We ran PBE on a neutral Zr vacancy (6-fold site) in Zr3N4 (space group I41/amd) (28-atom cell) and found that its total spin magnetic moment of the cell is 1.979 μ_B and its largest on-site spin moment is 0.272 μ_B.